Ge2Sc2S2Te3 [Cm] | DFT-r2SCAN | directionally averaged hole effective mass (harmonic mean) 0.356 m_e
magnesium cadmium mercury selenide Mg₂Cd₂HgSe₅ [R3m] | DFT-PBEsol | directionally averaged hole effective mass (harmonic mean) 0.161 m_e
scandium aluminum nitride ScAlN₂ [R3̄m], +3% uniaxial strain along [11-20], other dimensions held | AM05 | directionally averaged hole effective mass (harmonic mean) 0.475 m_e | strain energy E_s 12.19 meV/atom | σ_uniaxial (tensile > 0) 13.04 GPa
Ag₄ClI₃ [P3m1], +2% uniaxial strain along [11-20] | PBE+D3(BJ) | directionally averaged hole effective mass (harmonic mean) 0.652 m_e | strain energy E_s 0.483 meV/atom | σ_uniaxial (tensile > 0) 0.288 GPa
gallium aluminum nitride Ga₂AlN₃ [Immm], +1% uniaxial strain along [001] | DFT-r2SCAN | directionally averaged hole effective mass (harmonic mean) 0.600 m_e | strain energy E_s 1.284 meV/atom | σ_uniaxial (tensile > 0) 4.392 GPa
paraelectric antimony sulfoiodide, +2.4% uniaxial strain along [010], other dimensions held | DFT (LDA) | directionally averaged hole effective mass (harmonic mean) 0.460 m_e | strain energy E_s 3.234 meV/atom | σ_uniaxial (tensile > 0) 1.575 GPa
zirconium titanium sulfide Zr₃TiS₈ [Pmm2] | DFT-PBEsol | directionally averaged hole effective mass (harmonic mean) 0.400 m_e
wurtzite zinc oxide [P6₃mc] | DFT-PBE | directionally averaged hole effective mass (harmonic mean) 0.413 m_e | Hill-averaged shear modulus G_H 41.23 GPa | E_VRH 111.9 GPa | elastic stiffness c11 189.1 GPa | elastic stiffness c12 108.5 GPa [experimental value: hole mass = 0.59 m_e (wurtzite), shear modulus = 45 GPa (hexagonal, 293 K, polycrystal average from single-crystal data), Young's modulus = 125 GPa (ceramic, approximate, extrapolated to zero porosity, ultrasonic velocity), C11 = 207 GPa (wurtzite, 298 K), C12 = 121.1 GPa (single crystal)]
GeSe, sheet, +1.5% biaxial strain in its plane | WC | directionally averaged hole effective mass (harmonic mean) 0.282 m_e
magnesium zinc chloride MgZnCl₄ [Cmmm] | PBE+D3 | directionally averaged hole effective mass (harmonic mean) 1.470 m_e
Sr₂PH [P3m1] | DFT-PBEsol (remark: doubtful) | directionally averaged hole effective mass (harmonic mean) 4.283 m_e
BiBaO₂Cl [Cmcm], +2% biaxial strain in the (001) plane, other dimensions held | PBE+D4 | directionally averaged hole effective mass (harmonic mean) 2.801 m_e
ZrGeSiO₆ [P2] | DFT-PBEsol (remark: doubtful) | directionally averaged hole effective mass (harmonic mean) 2.442 m_e
indium gallium aluminum phosphide In₂GaAlP₄ [P4̄m2], +0.5% biaxial strain in the (001) plane | DFT (LDA) | directionally averaged hole effective mass (harmonic mean) 0.194 m_e
barium zirconium titanium oxide Ba₂Zr₂Ti₃O₁₂ [R3̄] | DFT-PBEsol (remark: doubtful) | directionally averaged hole effective mass (harmonic mean) 2.337 m_e
Ge₄SSe₂Te [Cm] | rev-vdW-DF2 | directionally averaged hole effective mass (harmonic mean) 0.409 m_e | energy difference ΔE with respect to the Pm arrangement having 22% dissimilar-atom pairs -0.008 meV/atom
AlIn3N4 [P-43m] | LAK (remark: doubtful) | directionally averaged hole effective mass (harmonic mean) 1.411 m_e
ZnCdGe₄O₁₀ [Amm2], -2.4% biaxial strain in the (001) plane | DFT-PBEsol (remark: doubtful) | directionally averaged hole effective mass (harmonic mean) 1.265 m_e | strain energy E_s 7.837 meV/atom
Nb₂TaAsO₁₀ [Pm], -3% uniaxial strain along [010], other dimensions held | SCAN | directionally averaged hole effective mass (harmonic mean) 1.703 m_e
zinc indium selenide [Aem2] | PBE+D3(BJ) (remark: doubtful) | directionally averaged hole effective mass (harmonic mean) 0.226 m_e
cubic Cs3Sb [Fm-3m] | WC | directionally averaged hole effective mass (harmonic mean) 0.715 m_e
Pb₄SSeTe₂ [Pmm2], +1.6% biaxial strain in the (001) plane, other dimensions held | optB86b-vdW | directionally averaged hole effective mass (harmonic mean) 0.140 m_e
SiO2 [C2] | DFT-PBE (remark: doubtful) | directionally averaged hole effective mass (harmonic mean) 4.707 m_e
yttrium scandium nitride YScN₂ [Fd3̄m] | SCAN | directionally averaged hole effective mass (harmonic mean) 0.362 m_e
calcium strontium tin oxide CaSrSn₂O₆ [P4/mmm] | MS2 (remark: doubtful) | directionally averaged hole effective mass (harmonic mean) 1.028 m_e
Ge₃Si₃N₈ [R3̄m], +1.5% biaxial strain in the (0001) plane | rSCAN | directionally averaged hole effective mass (harmonic mean) 0.845 m_e
Li2TaNbO6 [C2] | PW91 (remark: doubtful) | directionally averaged hole effective mass (harmonic mean) 1.456 m_e
sodium tantalum niobium oxide Na₂TaNbO₆ [R3], +1% biaxial strain in the (0001) plane | DFT-PBE (remark: doubtful) | directionally averaged hole effective mass (harmonic mean) 2.771 m_e
strontium tin molybdenum oxide SrSnMoO₆ [P312] | DFT-r2SCAN (remark: doubtful) | directionally averaged hole effective mass (harmonic mean) 6.475 m_e
K-Ag-Au-Bi compound K₄AgAuBi₂ [C2/m], +1% biaxial strain in the (100) plane, other dimensions held | LAK | directionally averaged hole effective mass (harmonic mean) 1.205 m_e
ZrHf₃S₅Se₃ [Pm] | DFT (LDA) | directionally averaged hole effective mass (harmonic mean) 0.273 m_e
titanium hafnium oxide TiHfO₄ [Cmmm], +1.6% biaxial strain in the (001) plane | DFT-PBEsol | directionally averaged hole effective mass (harmonic mean) 2.336 m_e | strain energy E_s 6.402 meV/atom | average in-plane stress (σ_xx + σ_yy)/2 (tensile > 0) 5.752 GPa